First-principles data

formula & space group & method & computed band gap [eV] \\
\hline
TaVNbRu & Imma & HSE06 & 0.0 \\